| crystal | space group | theory | remark | result |
|---|---|---|---|---|
| orthorhombic LiNa3O2 | Ibam | MACE-MPA-0 (machine-learned potential) | - | shear modulus (Hill average) 8.67 GPa; Young's modulus (Hill average) 23.99 GPa; highest zone-centre vibration of the computed cell 451.2 cm⁻¹; Poisson's ratio (Hill average) 0.383; longitudinal speed of sound in a polycrystal 4.867 km/s; transverse speed of sound in a polycrystal 2.120 km/s |
| monoclinic In5GaSe6 | Cm | PET-OMAD-S+D3(BJ) (machine-learned potential) | - | shear modulus (Hill average) 18.76 GPa; Young's modulus (Hill average) 47.88 GPa; Poisson's ratio (Hill average) 0.276 |
| orthorhombic MgAg3 | Imm2 | EAM (force field) | doubtful: it relaxed to a cell whose proportions differ from the given one's by over 8% | shear modulus (Hill average) 22.80 GPa; Young's modulus (Hill average) 62.88 GPa; highest zone-centre vibration of the computed cell 285.9 cm⁻¹; energy of mixing from Mg and Ag in the P63/mmc structure 90.63 meV/atom; Poisson's ratio (Hill average) 0.379; longitudinal speed of sound in a polycrystal 3.843 km/s |
| trigonal Mg3Cd3SeS5 | P31m | MACE-MPA-0 (machine-learned potential) | - | shear modulus (Hill average) 14.53 GPa; Young's modulus (Hill average) 39.62 GPa; highest zone-centre vibration of the computed cell 295.2 cm⁻¹; energy of mixing from MgCdS2 and MgCdSe2 in the P3m1 structure 2.446 meV/atom; Poisson's ratio (Hill average) 0.364; longitudinal speed of sound in a polycrystal 4.375 km/s |
| monoclinic Ge3Sn3Si2 | Cm | GFN1-xTB (tight binding) | - | shear modulus (Hill average) 25.42 GPa; Young's modulus (Hill average) 67.61 GPa; highest zone-centre vibration of the computed cell 371.7 cm⁻¹; energy of mixing from Ge3Si5 and Ge3Sn5 in the Cm structure 51.56 meV/atom |
| In3PAsSb | Imm2 | DFT (PBE) | - | shear modulus (Hill average) 24.01 GPa; Young's modulus (Hill average) 61.48 GPa; Poisson's ratio (Hill average) 0.280; Vickers hardness (empirical estimate) 3.625 GPa; longitudinal speed of sound in a polycrystal 3.905 km/s; transverse speed of sound in a polycrystal 2.157 km/s |
| monoclinic Sn5S7Se3 | Cm | PET-OMAD-S+D3(BJ) (machine-learned potential) | - | shear modulus (Hill average) 23.85 GPa; Young's modulus (Hill average) 60.34 GPa; Poisson's ratio (Hill average) 0.265 |
| orthorhombic La3SeS2 | Immm | PET-OMAD-S (machine-learned potential) | - | shear modulus (Hill average) 20.87 GPa; Young's modulus (Hill average) 56.30 GPa; highest zone-centre vibration of the computed cell 241.6 cm⁻¹; energy of mixing from LaS and LaSe in the Fm-3m structure 2.640 meV/atom; Poisson's ratio (Hill average) 0.349; longitudinal speed of sound in a polycrystal 3.846 km/s |